{"compound": "C16H18N2O3S", "space_group": "P-1", "method": "r²SCAN+rVV10", "nearest neighbours (C–H) [Å]": 1.08, "nearest neighbours (C–O) [Å]": 1.22, "nearest neighbours (C–N) [Å]": 1.32, "nearest neighbours (C–C) [Å]": 1.39, "nearest neighbours (C–S) [Å]": 1.74}
{"compound": "CaMn(SeO4)2", "space_group": "R-3", "method": "r²SCAN+U", "nearest neighbours (Se–O) [Å]": 1.64, "nearest neighbours (Mn–O) [Å]": 2.20, "nearest neighbours (Ca–O) [Å]": 2.76}
{"compound": "Sc2PtAl8", "space_group": "P4/mmm", "method": "DFT-r2SCAN", "nearest neighbours (Pt–Al) [Å]": 2.52, "nearest neighbours (Al–Al) [Å]": 2.83, "nearest neighbours (Sc–Al) [Å]": 2.89}
{"compound": "BaCu2GaAl2", "space_group": "Cmcm", "method": "DFT-r2SCAN", "nearest neighbours (Cu–Al) [Å]": 2.51, "nearest neighbours (Cu–Ga) [Å]": 2.61, "nearest neighbours (Ba–Ga) [Å]": 3.37}
{"compound": "Ba7Al4Sn9", "space_group": "Fmm2", "method": "DFT-r2SCAN", "nearest neighbours (Al–Sn) [Å]": 2.62, "nearest neighbours (Ba–Sn) [Å]": 3.41}
{"compound": "SrPuO4", "space_group": "C2/m", "method": "r²SCAN+U", "nearest neighbours (Pu–O) [Å]": 1.94, "nearest neighbours (Sr–O) [Å]": 2.52}
{"compound": "BaCu4Ga2", "space_group": "I4/mcm", "method": "DFT-r2SCAN", "nearest neighbours (Cu–Cu) [Å]": 2.40, "nearest neighbours (Cu–Ga) [Å]": 2.53, "nearest neighbours (Ba–Cu) [Å]": 3.19}
{"compound": "K3PaTe8", "space_group": "I-42m", "method": "r²SCAN+rVV10", "nearest neighbours (Te–Te) [Å]": 2.78, "nearest neighbours (Pa–Te) [Å]": 3.06, "nearest neighbours (K–Te) [Å]": 3.45}
{"compound": "Mn2TiS4", "space_group": "Cm", "method": "DFT-r2SCAN", "nearest neighbours (Ti–S) [Å]": 2.37, "nearest neighbours (Mn–S) [Å]": 2.44}
{"compound": "CoTi3V2(PO4)6", "space_group": "P1", "method": "r²SCAN+U", "nearest neighbours (P–O) [Å]": 1.48, "nearest neighbours (Ti–O) [Å]": 1.86, "nearest neighbours (Co–O) [Å]": 1.99, "nearest neighbours (V–O) [Å]": 2.15}
{"compound": "Rb2Au2UTe4", "space_group": "C2/m", "method": "r²SCAN+rVV10", "nearest neighbours (Au–Te) [Å]": 2.68, "nearest neighbours (U–Te) [Å]": 3.12, "nearest neighbours (Rb–Te) [Å]": 3.69}
{"compound": "C9H20ClO3PV", "space_group": "P-1", "method": "r²SCAN+rVV10", "nearest neighbours (H–C) [Å]": 1.09, "nearest neighbours (C–O) [Å]": 1.44, "nearest neighbours (P–O) [Å]": 1.54, "nearest neighbours (V–O) [Å]": 1.59, "nearest neighbours (V–Cl) [Å]": 2.31}
{"compound": "NaBiTeS", "space_group": "R3m", "method": "r²SCAN+rVV10", "nearest neighbours (Na–S) [Å]": 2.88, "nearest neighbours (Bi–S) [Å]": 2.90, "nearest neighbours (Bi–Te) [Å]": 3.08}
{"compound": "K2CaI2Br2", "space_group": "Immm", "method": "r²SCAN+rVV10", "nearest neighbours (Ca–Br) [Å]": 2.92, "nearest neighbours (Ca–I) [Å]": 3.04, "nearest neighbours (K–I) [Å]": 3.40}
{"compound": "Y2NiN2", "space_group": "I4/mmm", "method": "DFT-r2SCAN", "nearest neighbours (Ni–N) [Å]": 1.88, "nearest neighbours (Y–N) [Å]": 2.31}
{"compound": "La6As3Te2Se", "space_group": "C2/m", "method": "r²SCAN+rVV10", "nearest neighbours (La–As) [Å]": 3.02, "nearest neighbours (La–Se) [Å]": 3.16, "nearest neighbours (La–Te) [Å]": 3.23}
{"compound": "TlGdAgTe3", "space_group": "Cmcm", "method": "r²SCAN+rVV10", "nearest neighbours (Ag–Te) [Å]": 2.77, "nearest neighbours (Gd–Te) [Å]": 3.09, "nearest neighbours (Tl–Te) [Å]": 3.43}
{"compound": "Rb6MoP4", "space_group": "P6_3mc", "method": "r²SCAN+rVV10", "nearest neighbours (Mo–P) [Å]": 2.30, "nearest neighbours (Rb–P) [Å]": 3.36}
{"compound": "Na5Ce3Te8", "space_group": "R-3m", "method": "r²SCAN+rVV10", "nearest neighbours (Ce–Te) [Å]": 3.10, "nearest neighbours (Na–Te) [Å]": 3.18}
{"compound": "Fe5W(PO4)6", "space_group": "P1", "method": "r²SCAN+U", "nearest neighbours (P–O) [Å]": 1.50, "nearest neighbours (Fe–O) [Å]": 1.91, "nearest neighbours (W–O) [Å]": 1.91}
{"compound": "Sc3CoAs2", "space_group": "Pnma", "method": "DFT-r2SCAN", "nearest neighbours (Co–As) [Å]": 2.37, "nearest neighbours (Sc–Co) [Å]": 2.55}
{"compound": "Ag2MnF6", "space_group": "P4_2/mnm", "method": "r²SCAN+U", "nearest neighbours (Mn–F) [Å]": 1.82, "nearest neighbours (Ag–F) [Å]": 2.35}
{"compound": "Fr2HfSe3", "space_group": "Cmcm", "method": "r²SCAN+rVV10", "nearest neighbours (Hf–Se) [Å]": 2.47, "nearest neighbours (Fr–Se) [Å]": 3.66}
{"compound": "Y3Mg2VS8", "space_group": "R-3m", "method": "DFT-r2SCAN", "nearest neighbours (Mg–S) [Å]": 2.42, "nearest neighbours (V–S) [Å]": 2.53, "nearest neighbours (Y–S) [Å]": 2.69}